DFT results

When a Zn atom (bonded to 4 O; 3.64 Å from the defect) at interstitial H (charge -1; as a hydroxyl; nearest metals Zn at 2.3 Å, Zn at 2.5 Å, Zn at 2.6 Å, In at 2.7 Å and Ga at 3.3 Å) in a-InGaZnO4 is calculated with HSE06 on r²SCAN geometries (remark: such values missed their lab check; a learned potential made the glass; it may ionize in a larger cell; metals trap two of the electrons, and in HSE06 such forms are almost never as stable as charge +1), the ⁶⁷Zn C_Q is 17.2 MHz.
We ran r²SCAN on a Zn atom (bonded to 4 O; 3.62 Å from the defect) at an O vacancy (charge 0; the missing O was bonded to 2 Ga and 1 Zn; nearest metals Ga at 1.4 Å, Ga at 1.6 Å, Zn at 1.7 Å, Zn at 3.3 Å and Zn at 3.4 Å) in amorphous Ga-Zn-O with Ga:Zn = 1:5 (remark: such values missed their lab check; a learned potential made the glass) and found that its ⁶⁷Zn C_Q is 23.0 MHz and its electric field gradient asymmetry parameter is 0.57.
When a Zn atom (bonded to 4 O; 2.40 Å from the defect) at interstitial H (charge -1; as H on metal; nearest metals In at 2.0 Å, In at 2.1 Å, Zn at 2.4 Å, Zn at 2.6 Å and Zn at 2.7 Å) in amorphous In-Zn-O with In:Zn = 1:3 is calculated with LAK on r²SCAN geometries (remark: such values missed their lab check; a learned potential made the glass; usually not the lowest form at this charge), the ⁶⁷Zn C_Q is -25.5 MHz.
When a Zn atom (bonded to 4 O at 1.93 to 2.02 Å) in amorphous In-Ga-Zn oxide (In:Ga:Zn = 5:1:6) (defect-free, quenched sample 1) is calculated with HSE06 on r²SCAN geometries (remark: such values missed their lab check; a learned potential made the glass; the sign means little, as η is near 1), the ⁶⁷Zn C_Q is -15.0 MHz.